First-principles data

r2SCAN+rVV10 predicts that HgS8 [C2] has a volume per atom of 23.5 Å³ per atom.
r2SCAN+rVV10 predicts that BeZnSi2N4 [Pc, #7] has a ΔEf of -1.21 eV/atom.
r2SCAN gives CaFe2O4-type La2BaO4(302) surface a specific surface energy of 0.80 J/m2.
r2SCAN predicts that AuPd2Y5 [I4/mcm, #140] (remark: with spin-orbit coupling) has a decomposition energy (negative if stable) of 41 meV/atom.
PBEsol gives Ta2Ir2Ba3KO12 [Pn-3m, #224] a magnetic moment of 0.00 μB/atom.
r2SCAN+rVV10 gives CaLu2ZrTe6 [Fdd2] a B0 of 36 GPa.
r2SCAN+rVV10 gives In3AgSe5 [C222_1, #20] a density of 5.55 g/cm^3, a decomposition energy (negative if stable) of 84 meV/atom and an energy of cohesion of 3.25 eV/atom.
When Co0.5Ni0.5 (alloy, Fm-3m) is measured, the saturation moment per atom is 1.14 μB. r2SCAN gives NiCo [R-3m, #166] a magnetic moment of 1.28 μB/atom.
Experiment gives Fe (γ, Fm-3m) a mean surface energy of 2.1 J/m² (polycrystal). r2SCAN gives gamma-iron(331) surface a specific surface energy of 2.43 J/m2.
RPBE gives Ga5Os2Si(001) surface [Fmmm, #69] an Ead of H using RPBE of -0.16 eV, an Ead of S using RPBE of -0.99 eV and a difference in energy of adsorption (H minus S) at the GGA-RPBE level of 0.83 eV.
r2SCAN+U predicts that KNaBaCu4O8 [P21/m] has a ΔEf of -1.26 eV/atom.
r2SCAN+rVV10 predicts that Ir2SiTe3 [P2_1, #4] has a volume per atom of 20.7 Å³ per atom.
HSEsol predicts that GdAg15Al7B8O32H [P1, #1] has a volume per atom of 10.6 Å³ per atom.
r2SCAN+rVV10 predicts that AlGaS3 [P3c1, #158] has a density of 3.17 g/cm^3, a decomposition energy (negative if stable) of 18 meV/atom and an energy of cohesion of 4.22 eV/atom.
r2SCAN predicts that ZnZr2N [P6_3/mmc, #194] has a density of 6.67 g/cm^3, a decomposition energy (negative if stable) of 113 meV/atom, an energy of cohesion of 5.47 eV/atom and a density of states at the Fermi level of 0.38 per eV per atom.
r2SCAN+rVV10 predicts that Ir7RuCs2Te16 [Pm, #6] has a ΔEf of -0.44 eV/atom.
r2SCAN+rVV10 gives VInF3 [Pm-3m, #221] a smallest separation ΔE_min to the next band for near-edge hole states of 0.00 eV, a mh* along the lightest direction of 31.68 m0, a highest hole effective mass in any crystal direction of 31.68 m0, a magnitude of the exchange splitting of the valence band edge of 0.00 eV and a VB1–VB2 splitting at the VBM of 0.00 eV.
G0W0 from r2SCAN gives TlScSiSeS3 [P21] (start: r²SCAN) a smallest direct energy gap from single-shot GW with r²SCAN orbitals and eigenvalues of 3.56 eV and an energy difference between the lowest direct and fundamental quasiparticle gaps (G₀W₀, r²SCAN starting point) of 0.08 eV.
r2SCAN gives the (0001) surface of Zr11N12 [P-3m1] a specific surface energy of 0.37 J/m2.
r2SCAN+rVV10 gives Mg2SI2 [P-3m1] a barrier height for layer gliding of 1.01 meV Å⁻² and an interlayer sliding barrier (at the harder gap if there are two) of 1.01 meV Å⁻².
r2SCAN+U gives Ba4Fe3TiS8O32 [P-1, #2] an elastic shear modulus of 27 GPa and an elastic modulus of 66 GPa.
r2SCAN gives an isolated O impurity in Hf6Sc8N9 [R3m, #160] a solution energy of O on the N site of -7.55 eV, a ΔH_sol(O on N site) at saturation of -0.54 eV and a ΔV per O-for-N substitution of -1.6 Å3.
r2SCANh predicts that Mg15BeSn15SiP32 [P-4] has a ΔEf of -0.42 eV/atom.
Experimentally, Nb2S3 (phase not stated) has a density of 5.9 g/cm³ (pycnometry). r2SCAN predicts that Nb2S3 [P63/mmc] has a density of 5.05 g/cm^3, a decomposition energy (negative if stable) of 49 meV/atom, an energy of cohesion of 5.64 eV/atom and a density of states at the Fermi level of 0.27 per eV per atom.
r2SCAN+rVV10 predicts that CsSi3P3 [C2/m, #12] has a calculated band gap of 0.47 eV.
HSE06 predicts that LaNaSiO4 [Pnma, #62] has a calculated direct band gap of 5.78 eV, a density of 4.12 g/cm^3 and a decomposition energy (negative if stable) of -8 meV/atom.
HSE06 predicts that tin(IV) sulfate (Sn(SO4)2) [Pa-3, #205] has a calculated band gap of 4.03 eV.
PBEsol against the same mixture relaxed again predicts that V2Al6ScBe2CsO18 [R-3m, #166] (compare: mixture) has an energy above the competing phase assemblage at the GGA-PBEsol level of 42 meV/atom.
r2SCAN gives an interstitial Cu atom in NbBiNa2O6 [R3, #146] a binding energy of a single interstitial Cu atom of 0.14 eV, a relaxation volume Ω_rel of an interstitial copper atom of 20.4 Å3 and a change in total magnetic moment of the cell on adding one Cu atom of 1 μB.
r2SCAN+rVV10 gives PdNbTe5 [Pmma, #51] a volume per atom of 29.3 Å³ per atom.
r2SCAN gives Fe2SbTe3 [P2_1, #4] a volume per atom of 23.7 Å³ per atom.
r2SCAN gives the (123) surface of K2Li2CuGaSe4 [Ibam] a specific surface energy of 0.31 J/m2.